First-principles data

Formula & Symmetry & Case & Functional & Result \\
\hline
BaZn & P63/mmc & - & DFT (r2SCAN) & lattice parameter a 4.690 angstrom; unit cell dimension c 16.85 angstrom; density 4.193 g/cc; mean nearest-neighbour (NN) spacing 3.061 angstrom; shortest interatomic contact 2.708 angstrom \\
Al5 Mo1 & P6$_3$22 & substitutional bismuth on the molybdenum site, 1 in every 8 substituted & DFT (r2SCAN) & lattice parameter a 4.919 angstrom; unit cell dimension c 8.951 angstrom; average distance from the dopant site to its 12 nearest neighbors 2.968 angstrom; volume change per atom 3.277 % \\
Au1 In2 Pd1 & P$\bar{3}$m1 & - & DFT (r2SCAN) & lattice parameter a 4.229 angstrom; unit cell dimension c 5.487 angstrom; density 10.41 g/cc; mean nearest-neighbour (NN) spacing 2.751 angstrom; shortest interatomic contact 2.744 angstrom \\
Pd2 Pt1 Sc1 & P4/mmm & - & DFT (r2SCAN) & lattice parameter a 3.984 angstrom; unit cell dimension c 3.959 angstrom \\
Cs2 Ga1 Li3 O4 & Ibam & substitutional nitrogen on the oxygen site, 1 in every 16 substituted & hybrid DFT (HSE06) & lattice parameter a 5.039 angstrom; b lattice parameter 10.02 angstrom; unit cell dimension c 11.92 angstrom; average distance from the dopant site to its 4 nearest neighbors 2.071 angstrom; volume change per atom 0.796 % \\
B6 Y1 & Pm$\bar{3}$m & substitutional barium on the yttrium site, 1 in every 4 substituted & DFT (r2SCAN) & lattice parameter a 4.131 angstrom; average distance from the dopant site to its 24 nearest neighbors 3.042 angstrom; volume change per atom 3.070 % \\
SnMoSe4 & - & Te substituting for Se (next to 2 Mo and 1 Sn) in a sheet, 1 in 24 & DFT (r2SCAN) & lattice parameter a 3.459 angstrom; b lattice parameter 6.608 angstrom; vertical height h between the lowest and highest atoms 3.599 angstrom; average distance from the dopant site to its 3 nearest neighbors 2.837 angstrom; relative change in area per atom 0.657 % \\
Au3 Bi1 In3 Sb2 & P3m1 & substitutional mercury on the gold site (next to 4 In and 4 Sb), 1 in every 12 substituted & DFT (r2SCAN) & lattice parameter a 4.631 angstrom; unit cell dimension c 12.56 angstrom; average distance from the dopant site to its 8 nearest neighbors 3.050 angstrom; volume change per atom 1.364 % \\
Ge1 Mg1 P2 & I$\bar{4}$2d & substitutional nitrogen on the phosphorus site, 1 in every 16 substituted & hybrid DFT (HSE06) & lattice parameter a 5.710 angstrom; unit cell dimension c 10.37 angstrom; average distance from the dopant site to its 4 nearest neighbors 2.058 angstrom; volume change per atom -4.021 % \\
In1 Ni9 Sn2 & P4/mmm & - & DFT (r2SCAN) & lattice parameter a 3.693 angstrom; unit cell dimension c 11.07 angstrom \\
HfVBi & I4/mmm & - & DFT (r2SCAN) & lattice parameter a 4.370 angstrom; unit cell dimension c 13.53 angstrom; density 11.27 g/cc; mean nearest-neighbour (NN) spacing 2.817 angstrom; average distance from V to its 4 nearest neighbors 2.763 angstrom; average distance from Hf to its 4 nearest neighbors 2.763 angstrom \\
ordered BeSe$_{0.25}$Te$_{0.75}$ & P$\bar{4}$m2 & substitutional sulfur on the tellurium site (site 1 of 2), 1 in every 24 substituted & DFT (r2SCAN) & lattice parameter a 3.902 angstrom; unit cell dimension c 11.01 angstrom; average distance from the dopant site to its 4 nearest neighbors 2.178 angstrom; volume change per atom -1.314 % \\
Al5 Co6 Fe1 & C2/m & substitutional cadmium on the aluminum site (site 3 of 3), 1 in every 15 substituted & DFT (r2SCAN) & lattice parameter a 4.026 angstrom; b lattice parameter 12.11 angstrom; unit cell dimension c 5.676 angstrom; average distance from the dopant site to its 8 nearest neighbors 2.545 angstrom; volume change per atom 1.801 % \\
Co1 O4 Sn1 Zn1 & Imma & - & DFT (r2SCAN) & lattice parameter a 5.960 angstrom; b lattice parameter 6.231 angstrom; unit cell dimension c 8.691 angstrom \\
Ca2Pt3CuGa4 & P-4m2 & La substituting for Ca, 1 in 8 & DFT (r2SCAN) & lattice parameter a 4.258 angstrom; unit cell dimension c 10.29 angstrom; average distance from the dopant site to its 16 nearest neighbors 3.316 angstrom; volume change per atom 0.557 % \\
Hf1 Ni1 Pt2 Si4 & Pm & substitutional aluminum on the silicon site (next to 2 Ni), 1 in every 16 substituted & DFT (r2SCAN) & lattice parameter a 5.437 angstrom; b lattice parameter 3.728 angstrom; unit cell dimension c 5.899 angstrom; average distance from the dopant site to its 2 nearest neighbors 2.306 angstrom; volume change per atom -0.129 % \\